Simulation summary

Task: estimate the ωB97M-V/SMD//B3LYP-D4 result for the first transition state in the aqueous cleavage of the Si-N bond of Si(CH3)3-NHSiH3 (a cluster model of SiCN) by acid hydrolysis with H3O⁺ (3 further explicit waters, etchant at 1 mol/L, associative path; at this point: Si-O forms).
Answer: Si-N Wiberg bond order (bond to the leaving group) 0.50, intrinsic atomic orbital charge on the central Si 1.47 e, intrinsic atomic orbital charge on the leaving N -0.92 e and Si-O Wiberg bond order (forming bond) 0.14

Task: estimate the HSE result for a-In-Zn-O (In:Zn = 1:3) containing an O_i defect (at a site where it rests at charge 0 as a peroxide ion, with O bonded to Zn at 1.99 Å, In at 2.20 Å, In at 2.52 Å, and O bonded to Zn at 1.95 Å, In at 2.14 Å) (remark: a learned potential made the glass; not checked against measurements, and a related check on crystals missed; a single hole may be bound too weakly; one site in one model).
Answer: effective correlation energy U -0.52 eV

Task: estimate the RPBE//rev-vdW-DF2 result for the elementary step SiHI3* + * → SiHI2* + I* on NiSi2(111) with Si termination (remark: the saddle is mainly another motion than the bond's breaking; the reactant is unbound in this method, so this means little).
Answer: activation barrier from the adsorbed reactant 0.43 eV

Task: estimate the optB88-vdW//rev-vdW-DF2 result for cyclo[C(CH2CH3)(Si)CHCHCHCH] adsorbed on Ni/Si-terminated NiSi(111) (remark: the same calculation in rev-vdW-DF2 missed its lab check).
Answer: formation energy (against CH4(g), SiH4(g) and H2(g)) 5.38 eV

Task: estimate the PBEsol ΔSCF on r2SCAN+rVV10 geometries result for a C atom (bonded to 3 H and C; one of 3 alike) of intact adsorbed AlEt3 on hydroxylated monoclinic HfO2(-111) surface (2.3 terminal OH/nm², 2.3 bridging OH/nm²) (surface coverage 0.76 nm⁻²) (remark: its lab check passed, but had no case like this; a bond of the surface opens).
Answer: core-level C 1s binding energy (from the vacuum level of the adsorbate-free surface, calibrated to one measured line) 289.30 eV

Q: What does r2SCAN+rVV10 give for a slab model of the orthorhombic Pca21 Hf0.5Zr0.5O2 (101) surface (free-standing, 8 cation layers) (polar axis: c, ordering: alternate Hf/Zr planes, surface substitution: O → 2 F, count on each face: 1 per 37 Å² cell) (remark: not checked against measurements; it may have no barrier to the lower form; only metastable)?
A: The effective coordination number in cation layer 1 (counted from the polarization's positive face) is 5.7, the effective coordination number in cation layer 2 (counted from the polarization's positive face) is 6.4, the effective coordination number in cation layer 3 (counted from the polarization's positive face) is 6.6, the effective coordination number in cation layer 4 (counted from the polarization's positive face) is 6.5, the effective coordination number in cation layer 5 (counted from the polarization's positive face) is 6.3 and the effective coordination number in cation layer 6 (counted from the polarization's positive face) is 6.5.

Q: What does r2SCAN on r2SCAN+rVV10 geometries give for the reaction Si-CH3 + H2S → Si-SH + CH4 of one molecule with one Si-CH3 bond in organosilicate glass (SiCOH) with CH3/Si = 2/3 (Si27C18O45H54 model) (single typical site: bond length 1.83 Å, Si under attack with 3 O and 1 C neighbors, departing C with 3 H and 1 Si neighbors and angles to the bond of 109°, 110° and 113°) (remark: the same calculation in r2SCAN+rVV10 missed its lab check on reaction energies; the glass is a bond-switching model)?
A: The reaction energy (from the free gas and the empty glass, with the by-product removed to the gas, negative if favourable) is -0.63 eV.

Q: What does r2SCAN+rVV10 give for the etch step (*Si)SiF3 + HF(g) → *SiH + SiF4(g) (HF breaking the last Si-Si back bond; once the site has reacted with 2 F2) on Si(110):F (1 F per top Si) (lateral cell size: 1.25 nm²) (remark: its k-points omit Γ, so the gap may be too wide; may include the relief of strain in an etched pit)?
A: The highest occupied level of the slab (after the step, with any gaseous product gone, relative to vacuum) is -7.02 eV and the lowest unoccupied level of the slab (after the step, with any gaseous product gone, relative to vacuum) is -5.00 eV.